Crystal; Space group; Case; Functional; Remark; Activation energy of diffusion at a fixed vacancy concentration [eV]
cubic ScAl; #221; vacancy-mediated yttrium diffusion, starting from Y on Al's site and a vacancy of Al, whose lowest pair has Y moved to Sc's site; optB86b-vdW on r²SCAN geometries; "the same calculation in r2SCAN missed its lab check; the whole cell distorts, so it may depend on the cell's size; an upper bound"; 2.32
cubic titanium carbide; #225; vacancy-mediated tin diffusion, on C's site, paired with a vacancy of C; optB86b-vdW on r²SCAN geometries; the same calculation in r2SCAN missed its lab check; 2.78
orthorhombic molybdenum mononitride; #62; vacancy-mediated gallium diffusion, on Mo's site, paired with a vacancy of Mo, axes b < c < a; optB86b-vdW on r²SCAN geometries; "the same calculation in r2SCAN missed its lab check; the perfect host can distort, which makes this less sure; a structure wasn't relaxed in its final electronic state"; 2.71
cubic purple plague; #225; vacancy-mediated copper diffusion, on Al's site, paired with a vacancy of Al; RPBE on r²SCAN geometries; "the same calculation in r2SCAN missed its lab check; an upper bound"; 0.83
orthorhombic titanium disilicide; #63; vacancy-mediated cobalt diffusion, on Si's site, paired with a vacancy of Si, axes a < c < b; RPBE on r²SCAN geometries; the same calculation in r2SCAN missed its lab check; 1.31
orthorhombic rhodium silicide; #62; vacancy-mediated vanadium diffusion, on Rh's site, paired with a vacancy of Rh, axes b < a < c; RPBE on r²SCAN geometries; "the same calculation in r2SCAN missed its lab check; an upper bound"; 2.47
hexagonal tantalum nitride; #189; vacancy-mediated ruthenium diffusion, on Ta's site, paired with a vacancy of Ta; RPBE on r²SCAN geometries; "the same calculation in r2SCAN missed its lab check; may not be converged with the cell's size"; 3.18
cubic rhodium aluminide; #221; vacancy-mediated gold diffusion, on Rh's site, paired with a vacancy of Rh; PBEsol on r²SCAN geometries; "the same calculation in r2SCAN missed its lab check; an upper bound"; 3.20
hexagonal zirconium diboride; #191; vacancy-mediated manganese diffusion, on Zr's site, paired with a vacancy of Zr; optB86b-vdW on r²SCAN geometries; "the same calculation in r2SCAN missed its lab check; may not be converged with the cell's size"; 4.87
cubic IrAl; #221; vacancy-mediated cadmium diffusion, on Al's site, paired with a vacancy of Al; RPBE on r²SCAN geometries; the same calculation in r2SCAN missed its lab check; 2.11
tetragonal tungsten disilicide; #139; vacancy-mediated scandium diffusion, on W's site, paired with a vacancy of W; RPBE on r²SCAN geometries; "the same calculation in r2SCAN missed its lab check; may not be converged with the cell's size; an upper bound"; 6.26
cubic trimolybdenum silicide; #223; vacancy-mediated manganese diffusion, on Mo's site, paired with a vacancy of Mo; optB86b-vdW on r²SCAN geometries; "the same calculation in r2SCAN missed its lab check; an upper bound"; 2.20
HfC; Fm-3m; Ir migration by the vacancy mechanism, on Hf's site, paired with a vacancy of Hf; optB86b-vdW on r²SCAN geometries; the same calculation in r2SCAN missed its lab check; 4.16
cubic Mo3Al; #223; vacancy-mediated copper diffusion, on Mo's site, paired with a vacancy of Mo; r2SCAN; "this method missed its lab check; an upper bound"; 2.44
hexagonal hafnium diboride; #191; vacancy-mediated silicon diffusion, on Hf's site, paired with a vacancy of Hf; RPBE on r²SCAN geometries; "the same calculation in r2SCAN missed its lab check; may not be converged with the cell's size"; 3.58
cubic RuTi; #221; vacancy-mediated zirconium diffusion, starting from Zr on Ru's site and a vacancy of Ru, whose lowest pair has Zr moved to Ti's site; RPBE on r²SCAN geometries; "the same calculation in r2SCAN missed its lab check; a structure wasn't relaxed in its final electronic state; may not be converged with the cell's size; an upper bound"; 3.63
cubic niobium carbide; #225; vacancy-mediated lanthanum diffusion, on Nb's site, paired with a vacancy of Nb; r2SCAN; "this method missed its lab check; may not be converged with the cell's size; an upper bound"; 3.78
tetragonal dititanium nitride; #136; vacancy-mediated bismuth diffusion, on Ti's site, paired with a vacancy of Ti; optB86b-vdW on r²SCAN geometries; the same calculation in r2SCAN missed its lab check; 0.06
TiAl3; I4/mmm; Cd migration by the vacancy mechanism, on Al's site, paired with a vacancy of Al; PBEsol on r²SCAN geometries; "the same calculation in r2SCAN missed its lab check; an upper bound"; 0.66
cubic OsAl; #221; vacancy-mediated tin diffusion, on Os's site, paired with a vacancy of Os; PBEsol on r²SCAN geometries; "the same calculation in r2SCAN missed its lab check; an upper bound"; 2.95
RuAl; Pm-3m; Rh migration by the vacancy mechanism, on Ru's site, paired with a vacancy of Ru; RPBE on r²SCAN geometries; the same calculation in r2SCAN missed its lab check; 2.04
NiSi2; Fm-3m; In migration by the vacancy mechanism, on Si's site, paired with a vacancy of Si; RPBE on r²SCAN geometries; "the same calculation in r2SCAN missed its lab check; an upper bound"; 1.04
hexagonal niobium diboride; #191; vacancy-mediated silicon diffusion, on Nb's site, paired with a vacancy of Nb; optB86b-vdW on r²SCAN geometries; "the same calculation in r2SCAN missed its lab check; a structure wasn't relaxed in its final electronic state; an upper bound"; 3.60
trigonal Ni2Al3; #164; vacancy-mediated beryllium diffusion, on Al's site, paired with a vacancy of Al; optB86b-vdW on r²SCAN geometries; "the same calculation in r2SCAN missed its lab check; an upper bound"; 0.92
hexagonal vanadium nitride; #187; vacancy-mediated beryllium diffusion, on V's site, paired with a vacancy of V; RPBE on r²SCAN geometries; "the same calculation in r2SCAN missed its lab check; a structure wasn't relaxed in its final electronic state"; 1.33
trigonal divanadium nitride; #162; vacancy-mediated iron diffusion, on V's site, paired with a vacancy of V; PBEsol on r²SCAN geometries; the same calculation in r2SCAN missed its lab check; 2.12
tetragonal iridium oxide; #136; vacancy-mediated platinum diffusion, on Ir's site, paired with a vacancy of Ir; PBEsol on r²SCAN geometries; "the same calculation in r2SCAN missed its lab check; a structure wasn't relaxed in its final electronic state"; 4.60
hexagonal Ti2AlC; #194; vacancy-mediated rhodium diffusion, on Al's site, paired with a vacancy of Al; PBEsol on r²SCAN geometries; the same calculation in r2SCAN missed its lab check; 0.65
hexagonal molybdenum phosphide; #187; vacancy-mediated gold diffusion, on P's site, paired with a vacancy of P; RPBE on r²SCAN geometries; the same calculation in r2SCAN missed its lab check; 1.56
cubic zirconium nitride; #225; vacancy-mediated potassium diffusion, on Zr's site, paired with a vacancy of Zr; RPBE on r²SCAN geometries; the same calculation in r2SCAN missed its lab check; 3.88
hexagonal Ta2AlC; #194; vacancy-mediated manganese diffusion, on Al's site, paired with a vacancy of Al; RPBE on r²SCAN geometries; the same calculation in r2SCAN missed its lab check; 0.92
tetragonal TiAlN2; #141; migration of the Be(N)–v(N) pair, an ordered alloy; RPBE on r²SCAN geometries; the same calculation in r2SCAN missed its lab check; 1.46